Relaxed structures from a DFT study of interstitial Si at the 90° Shockley partial in Si (Fd-3m)

They can include metastable forms and reference structures, such as a clean host or a free molecule. Learned potentials proposed many of the starting structures, and made any amorphous part.

The defect in the dipole's cell (Si577), relaxed in r2SCAN:
577
Lattice="18.8433 -18.9121 -0.0004 21.0148 18.9121 -0.0003 0 0 15.3992" pbc="T T T"
Si 16.456 -12.991 0.039
Si 23.084 -12.994 0.044
Si 18.671 -12.205 0.036
Si 25.256 -12.162 0.039
Si 11.929 -9.852 0.024
Si 7.477 -6.656 0.046
Si 9.707 -5.786 0.043
Si 30.718 5.782 0.027
Si 32.948 6.66 0.035
Si 28.498 9.857 0.024
Si 15.168 12.175 0.028
Si 21.758 12.21 0.034
Si 17.345 12.998 0.036
Si 23.973 12.997 0.043
Si 21.012 -16.153 0.096
Si 16.556 -15.351 0.08
Si 9.697 -3.371 0.065
Si 31.76 -2.87 0.099
Si 5.071 -2.748 0.103
Si 35.358 2.758 0.082
Si 8.65 2.9 0.127
Si 30.704 3.359 0.052
Si 4.344 3.567 0.099
Si 17.25 15.349 0.087
Si 23.876 15.357 0.085
Si 19.425 16.161 0.088
Si 37.951 -0.393 0.167
Si 2.49 0.403 0.184
Si 35.689 0.401 0.211
Si 4.746 -0.392 0.255
Si 31.281 -0.591 0.458
Si 9.096 0.622 0.529
Si 29.01 -0.615 1.447
Si 11.361 0.632 1.424
Si 15.735 -0.394 1.697
Si 26.415 -3.596 1.83
Si 13.145 -3.473 1.824
Si 19.879 -3.548 1.842
Si 28.628 -2.901 1.812
Si 15.443 -2.74 1.823
Si 22.108 -2.744 1.842
Si 22.324 -0.389 1.813
Si 17.994 0.396 1.767
Si 24.546 0.417 1.805
Si 18.282 2.745 1.821
Si 24.945 2.753 1.847
Si 11.777 2.914 1.785
Si 20.518 3.55 1.837
Si 27.251 3.49 1.847
Si 13.991 3.6 1.805
Si 14.055 5.938 1.844
Si 15.291 -9.841 1.924
Si 21.945 -9.847 1.92
Si 28.521 -9.8 1.872
Si 17.522 -9.058 1.917
Si 24.14 -9.042 1.913
Si 30.739 -6.797 1.873
Si 17.55 -6.695 1.879
Si 24.156 -6.699 1.877
Si 13.083 -5.854 1.877
Si 19.78 -5.906 1.876
Si 26.362 -5.933 1.859
Si 20.633 5.909 1.869
Si 27.332 5.867 1.886
Si 29.597 6.621 1.944
Si 16.26 6.707 1.866
Si 22.867 6.699 1.88
Si 9.689 6.798 1.863
Si 29.611 9.029 1.949
Si 16.282 9.051 1.904
Si 22.902 9.062 1.916
Si 11.907 9.802 1.872
Si 25.134 9.844 1.926
Si 18.48 9.853 1.915
Si 17.699 -16.142 2.01
Si 19.896 -15.35 2.011
Si 13.091 -13.02 1.966
Si 19.788 -12.994 1.966
Si 15.317 -12.212 1.958
Si 21.985 -12.2 1.963
Si 10.814 -9.027 1.95
Si 10.826 -6.622 1.955
Si 32.912 -5.971 1.955
Si 6.322 -5.887 1.975
Si 32.848 -3.636 2.015
Si 6.25 -3.515 2.013
Si 34.985 -2.76 2.014
Si 8.469 -2.648 2.025
Si 31.953 2.653 2.004
Si 5.444 2.769 2.033
Si 34.178 3.518 1.997
Si 7.571 3.662 2.04
Si 7.511 5.992 1.97
Si 18.445 12.206 1.955
Si 25.111 12.215 1.961
Si 20.642 13.002 1.963
Si 20.539 15.358 2.006
Si 22.736 16.151 2.016
Si 1.416 -0.401 2.098
Si 39.021 0.409 2.087
Si 34.606 -0.414 2.155
Si 5.819 0.423 2.2
Si 32.313 0.31 2.331
Si 8.095 -0.31 2.387
Si 12.37 -0.302 3.42
Si 28.033 0.314 3.459
Si 25.731 -0.397 3.634
Si 14.661 0.409 3.596
Si 25.412 -2.741 3.745
Si 12.023 -2.644 3.74
Si 19.045 -0.399 3.713
Si 21.286 0.413 3.738
Si 14.995 2.752 3.723
Si 17.218 3.541 3.749
Si 10.775 3.76 3.736
Si 18.638 -9.842 3.846
Si 25.227 -9.825 3.842
Si 27.423 -9.05 3.799
Si 14.168 -9.049 3.845
Si 20.852 -9.05 3.84
Si 14.193 -6.668 3.807
Si 20.879 -6.692 3.803
Si 27.423 -6.731 3.785
Si 29.642 -6.052 3.782
Si 16.446 -5.903 3.798
Si 23.093 -5.889 3.797
Si 29.646 -3.748 3.752
Si 16.54 -3.54 3.757
Si 23.191 -3.533 3.763
Si 18.798 -2.752 3.763
Si 28.391 2.657 3.752
Si 21.595 2.762 3.766
Si 23.857 3.554 3.776
Si 17.326 5.897 3.786
Si 23.968 5.915 3.807
Si 10.782 6.065 3.777
Si 13.001 6.74 3.776
Si 19.541 6.698 3.799
Si 26.225 6.679 3.816
Si 13.005 9.059 3.798
Si 19.575 9.055 3.834
Si 15.199 9.841 3.832
Si 21.79 9.848 3.845
Si 21.016 -16.15 3.942
Si 16.559 -15.348 3.926
Si 16.458 -12.989 3.888
Si 23.088 -12.991 3.893
Si 18.674 -12.202 3.884
Si 25.259 -12.157 3.888
Si 11.929 -9.85 3.874
Si 7.477 -6.656 3.895
Si 9.706 -5.787 3.892
Si 9.696 -3.371 3.914
Si 5.073 -2.747 3.949
Si 35.361 2.758 3.933
Si 30.727 3.378 3.9
Si 4.347 3.57 3.947
Si 30.72 5.795 3.882
Si 32.951 6.663 3.887
Si 26.256 9.059 3.85
Si 28.497 9.856 3.874
Si 15.168 12.177 3.875
Si 21.76 12.208 3.881
Si 17.344 13.003 3.883
Si 23.974 12.996 3.89
Si 17.245 15.355 3.93
Si 23.879 15.356 3.93
Si 19.423 16.162 3.935
Si 31.774 -2.883 3.962
Si 37.948 -0.393 4.014
Si 2.505 0.406 4.019
Si 8.65 2.899 3.978
Si 4.754 -0.391 4.097
Si 35.682 0.4 4.057
Si 31.326 -0.605 4.349
Si 9.092 0.621 4.38
Si 29.069 -0.613 5.309
Si 11.358 0.631 5.275
Si 15.727 -0.394 5.551
Si 22.409 -0.386 5.631
Si 17.981 0.399 5.626
Si 24.678 0.403 5.59
Si 11.776 2.912 5.635
Si 28.523 -9.795 5.721
Si 30.739 -6.782 5.718
Si 17.557 -6.69 5.727
Si 24.164 -6.692 5.725
Si 13.082 -5.852 5.727
Si 19.79 -5.899 5.723
Si 26.37 -5.921 5.705
Si 26.431 -3.583 5.673
Si 13.143 -3.472 5.674
Si 19.894 -3.54 5.688
Si 28.648 -2.895 5.653
Si 15.441 -2.74 5.674
Si 22.129 -2.735 5.684
Si 18.278 2.747 5.675
Si 24.974 2.75 5.688
Si 27.278 3.481 5.692
Si 13.99 3.6 5.656
Si 20.515 3.553 5.693
Si 14.055 5.938 5.697
Si 20.631 5.911 5.723
Si 27.342 5.862 5.733
Si 16.261 6.705 5.714
Si 22.865 6.702 5.736
Si 9.689 6.801 5.713
Si 11.906 9.813 5.72
Si 13.097 -13.012 5.817
Si 19.795 -12.989 5.814
Si 15.324 -12.206 5.807
Si 21.991 -12.195 5.811
Si 15.296 -9.835 5.774
Si 21.95 -9.841 5.769
Si 17.528 -9.053 5.766
Si 10.815 -9.023 5.8
Si 24.145 -9.035 5.762
Si 10.826 -6.619 5.805
Si 32.919 -5.977 5.809
Si 6.319 -5.882 5.823
Si 34.189 3.528 5.848
Si 7.511 5.994 5.819
Si 29.601 6.631 5.797
Si 16.284 9.049 5.75
Si 29.611 9.036 5.8
Si 22.9 9.064 5.768
Si 25.132 9.849 5.778
Si 18.482 9.851 5.762
Si 18.448 12.204 5.798
Si 25.109 12.22 5.812
Si 20.646 13 5.809
Si 20.546 15.355 5.848
Si 17.709 -16.137 5.855
Si 19.904 -15.344 5.858
Si 32.863 -3.644 5.872
Si 6.247 -3.511 5.862
Si 34.996 -2.757 5.866
Si 8.467 -2.647 5.875
Si 1.443 -0.398 5.931
Si 39.065 0.418 5.906
Si 31.966 2.663 5.857
Si 5.443 2.77 5.883
Si 7.57 3.663 5.89
Si 22.742 16.151 5.86
Si 34.636 -0.408 6.016
Si 5.812 0.423 6.052
Si 8.089 -0.309 6.238
Si 32.347 0.322 6.204
Si 12.366 -0.302 7.272
Si 28.074 0.313 7.332
Si 14.655 0.409 7.448
Si 19.076 -0.398 7.547
Si 25.768 -0.396 7.489
Si 27.425 -9.044 7.648
Si 27.428 -6.723 7.634
Si 29.647 -6.042 7.633
Si 16.451 -5.899 7.646
Si 23.1 -5.883 7.646
Si 29.656 -3.736 7.602
Si 16.547 -3.536 7.604
Si 23.201 -3.527 7.611
Si 18.807 -2.749 7.607
Si 25.424 -2.737 7.592
Si 12.021 -2.644 7.59
Si 21.334 0.408 7.558
Si 28.409 2.661 7.61
Si 14.993 2.752 7.573
Si 21.609 2.759 7.61
Si 17.215 3.544 7.6
Si 23.875 3.544 7.62
Si 10.774 3.761 7.586
Si 17.323 5.901 7.638
Si 10.782 6.066 7.626
Si 12.999 6.747 7.626
Si 19.539 6.701 7.65
Si 13.002 9.068 7.648
Si 16.472 -12.978 7.735
Si 23.088 -12.989 7.743
Si 18.684 -12.194 7.733
Si 25.26 -12.155 7.738
Si 11.934 -9.841 7.724
Si 18.644 -9.835 7.695
Si 25.229 -9.821 7.691
Si 14.172 -9.043 7.694
Si 20.858 -9.044 7.689
Si 14.197 -6.663 7.656
Si 20.886 -6.686 7.652
Si 7.474 -6.648 7.742
Si 9.705 -5.784 7.741
Si 30.744 3.394 7.749
Si 30.727 5.809 7.732
Si 23.976 5.908 7.654
Si 26.232 6.676 7.663
Si 32.959 6.674 7.737
Si 19.574 9.058 7.684
Si 26.258 9.058 7.697
Si 15.203 9.833 7.681
Si 21.789 9.851 7.697
Si 28.494 9.869 7.72
Si 15.178 12.164 7.721
Si 21.758 12.211 7.732
Si 17.354 12.994 7.728
Si 23.973 12.999 7.742
Si 21.014 -16.15 7.793
Si 16.578 -15.336 7.774
Si 9.694 -3.369 7.764
Si 31.789 -2.878 7.813
Si 5.072 -2.747 7.801
Si 38.025 -0.388 7.831
Si 35.806 0.428 7.846
Si 35.386 2.774 7.778
Si 8.649 2.9 7.828
Si 4.346 3.57 7.797
Si 17.263 15.344 7.771
Si 23.877 15.359 7.782
Si 19.438 16.159 7.778
Si 2.492 0.405 7.876
Si 4.746 -0.391 7.952
Si 31.374 -0.596 8.221
Si 9.089 0.622 8.231
Si 11.355 0.632 9.126
Si 29.103 -0.605 9.204
Si 15.736 -0.393 9.393
Si 24.68 0.398 9.437
Si 26.432 -3.578 9.526
Si 13.146 -3.469 9.523
Si 19.896 -3.539 9.535
Si 28.648 -2.883 9.501
Si 15.445 -2.738 9.521
Si 22.132 -2.736 9.532
Si 22.411 -0.388 9.477
Si 17.996 0.398 9.46
Si 18.283 2.747 9.52
Si 24.984 2.744 9.539
Si 11.775 2.913 9.485
Si 27.287 3.48 9.547
Si 13.989 3.6 9.505
Si 20.52 3.551 9.535
Si 14.054 5.939 9.545
Si 15.304 -9.825 9.623
Si 21.95 -9.841 9.619
Si 28.522 -9.792 9.57
Si 17.533 -9.047 9.614
Si 24.146 -9.034 9.611
Si 30.738 -6.77 9.573
Si 17.56 -6.685 9.576
Si 24.165 -6.69 9.575
Si 19.791 -5.897 9.571
Si 26.372 -5.917 9.556
Si 13.085 -5.849 9.576
Si 20.633 5.91 9.57
Si 27.351 5.867 9.582
Si 16.259 6.707 9.567
Si 22.867 6.699 9.581
Si 29.601 6.659 9.636
Si 9.689 6.803 9.563
Si 16.283 9.051 9.605
Si 22.902 9.062 9.617
Si 29.609 9.053 9.643
Si 11.904 9.822 9.572
Si 25.133 9.847 9.627
Si 18.482 9.852 9.614
Si 17.706 -16.138 9.71
Si 19.901 -15.346 9.71
Si 13.117 -12.989 9.664
Si 19.793 -12.99 9.666
Si 15.34 -12.192 9.655
Si 21.99 -12.195 9.662
Si 10.818 -9.016 9.65
Si 10.828 -6.614 9.654
Si 32.93 -5.99 9.652
Si 6.32 -5.885 9.676
Si 32.884 -3.664 9.707
Si 6.247 -3.513 9.714
Si 35.017 -2.769 9.7
Si 8.466 -2.647 9.726
Si 32.005 2.703 9.695
Si 5.442 2.77 9.733
Si 34.218 3.556 9.696
Si 7.57 3.664 9.74
Si 7.511 5.995 9.669
Si 18.449 12.204 9.651
Si 25.109 12.218 9.662
Si 20.645 13.003 9.663
Si 20.545 15.359 9.703
Si 22.741 16.153 9.714
Si 1.428 -0.397 9.797
Si 34.808 -0.403 9.772
Si 39.041 0.415 9.781
Si 5.809 0.423 9.903
Si 32.621 0.401 9.884
Si 8.087 -0.31 10.089
Si 12.371 -0.302 11.119
Si 28.007 0.299 11.183
Si 14.663 0.408 11.293
Si 12.023 -2.644 11.44
Si 19.069 -0.397 11.391
Si 25.717 -0.415 11.364
Si 21.32 0.41 11.397
Si 14.996 2.752 11.421
Si 17.218 3.542 11.447
Si 10.774 3.761 11.436
Si 18.639 -9.84 11.545
Si 25.229 -9.82 11.541
Si 20.852 -9.051 11.539
Si 14.181 -9.031 11.544
Si 27.426 -9.04 11.497
Si 14.203 -6.655 11.506
Si 20.877 -6.693 11.501
Si 27.426 -6.718 11.486
Si 29.644 -6.016 11.489
Si 16.454 -5.894 11.496
Si 23.09 -5.894 11.496
Si 29.646 -3.699 11.456
Si 16.548 -3.534 11.452
Si 23.188 -3.539 11.463
Si 25.411 -2.76 11.452
Si 18.807 -2.748 11.454
Si 28.443 2.658 11.477
Si 21.606 2.76 11.456
Si 23.87 3.544 11.462
Si 17.325 5.898 11.487
Si 23.976 5.908 11.5
Si 10.781 6.066 11.475
Si 13 6.744 11.474
Si 19.541 6.699 11.498
Si 26.232 6.675 11.509
Si 13.003 9.065 11.494
Si 19.574 9.057 11.535
Si 26.259 9.056 11.547
Si 15.201 9.838 11.535
Si 21.789 9.85 11.545
Si 21.013 -16.15 11.645
Si 16.566 -15.344 11.629
Si 16.463 -12.984 11.589
Si 23.088 -12.989 11.593
Si 18.677 -12.2 11.585
Si 25.26 -12.154 11.587
Si 11.946 -9.824 11.574
Si 7.476 -6.654 11.596
Si 9.706 -5.785 11.592
Si 9.695 -3.37 11.614
Si 31.802 -2.899 11.634
Si 35.369 2.769 11.641
Si 30.755 3.45 11.585
Si 4.345 3.57 11.648
Si 30.755 5.859 11.55
Si 32.98 6.702 11.583
Si 28.497 9.86 11.576
Si 15.173 12.172 11.581
Si 21.758 12.211 11.583
Si 17.35 12.995 11.581
Si 23.973 12.998 11.592
Si 17.261 15.345 11.623
Si 23.876 15.358 11.634
Si 19.433 16.163 11.636
Si 5.071 -2.747 11.652
Si 37.979 -0.388 11.718
Si 2.491 0.405 11.733
Si 35.732 0.412 11.748
Si 8.649 2.899 11.677
Si 31.721 -0.576 11.771
Si 4.745 -0.391 11.805
Si 9.091 0.621 12.08
Si 30.151 0.774 12.688
Si 11.359 0.631 12.974
Si 15.736 -0.394 13.243
Si 28.579 -0.705 13.307
Si 22.375 -0.388 13.322
Si 17.996 0.397 13.31
Si 24.625 0.403 13.298
Si 11.777 2.913 13.334
Si 28.521 -9.794 13.419
Si 30.736 -6.78 13.415
Si 17.556 -6.689 13.426
Si 24.136 -6.719 13.428
Si 26.336 -5.962 13.412
Si 13.084 -5.851 13.426
Si 19.787 -5.901 13.422
Si 26.377 -3.638 13.391
Si 13.146 -3.471 13.373
Si 19.888 -3.543 13.385
Si 28.594 -3.001 13.396
Si 15.445 -2.739 13.371
Si 22.121 -2.74 13.382
Si 18.282 2.746 13.369
Si 24.966 2.744 13.384
Si 20.519 3.55 13.384
Si 27.271 3.476 13.386
Si 13.991 3.599 13.354
Si 14.055 5.938 13.394
Si 20.633 5.909 13.419
Si 27.351 5.858 13.423
Si 16.261 6.706 13.416
Si 22.867 6.699 13.428
Si 9.688 6.802 13.412
Si 11.904 9.815 13.416
Si 13.102 -13.001 13.514
Si 19.787 -12.997 13.517
Si 15.326 -12.201 13.508
Si 21.983 -12.205 13.512
Si 21.938 -9.855 13.47
Si 15.299 -9.831 13.474
Si 17.528 -9.051 13.466
Si 24.131 -9.055 13.463
Si 10.817 -9.021 13.501
Si 10.828 -6.618 13.505
Si 32.915 -5.972 13.509
Si 6.321 -5.886 13.526
Si 31.937 2.668 13.546
Si 7.51 5.994 13.519
Si 29.612 6.629 13.484
Si 16.283 9.05 13.455
Si 29.614 9.033 13.5
Si 22.901 9.062 13.466
Si 25.133 9.846 13.476
Si 18.481 9.853 13.464
Si 18.446 12.207 13.504
Si 25.109 12.218 13.512
Si 20.644 13.002 13.513
Si 17.7 -16.142 13.563
Si 19.896 -15.351 13.562
Si 32.863 -3.636 13.57
Si 6.247 -3.513 13.565
Si 35.007 -2.781 13.559
Si 8.467 -2.647 13.576
Si 39.034 0.412 13.643
Si 5.442 2.769 13.584
Si 34.184 3.539 13.55
Si 7.57 3.663 13.59
Si 20.541 15.358 13.556
Si 22.738 16.152 13.566
Si 1.423 -0.399 13.651
Si 34.671 -0.437 13.686
Si 5.811 0.423 13.754
Si 8.089 -0.31 13.939
Si 32.408 0.328 13.906
Si 12.373 -0.302 14.969
Si 14.664 0.408 15.144
Si 19.062 -0.4 15.245
Si 27.728 0.337 15.183
Si 27.419 -9.057 15.35
Si 27.415 -6.74 15.337
Si 29.639 -6.076 15.34
Si 16.448 -5.902 15.346
Si 23.077 -5.904 15.349
Si 29.645 -3.777 15.332
Si 23.163 -3.551 15.318
Si 16.544 -3.539 15.303
Si 18.803 -2.752 15.307
Si 25.374 -2.769 15.309
Si 12.024 -2.644 15.289
Si 25.532 -0.415 15.278
Si 21.311 0.409 15.259
Si 28.351 2.647 15.315
Si 14.996 2.751 15.271
Si 21.601 2.759 15.307
Si 17.219 3.541 15.298
Si 23.864 3.547 15.313
Si 10.776 3.761 15.285
Si 17.325 5.898 15.336
Si 23.975 5.91 15.349
Si 10.782 6.066 15.324
Si 13.001 6.744 15.323
Si 19.541 6.699 15.348
Si 13.003 9.064 15.343
Si 18.634 -9.846 15.396
Si 25.222 -9.83 15.392
Si 20.847 -9.057 15.39
Si 14.168 -9.049 15.394
Si 14.194 -6.668 15.356
Si 20.867 -6.7 15.354
Si 26.232 6.672 15.355
Si 19.574 9.057 15.385
Si 26.259 9.054 15.395
Si 15.199 9.84 15.383
Si 21.789 9.85 15.395
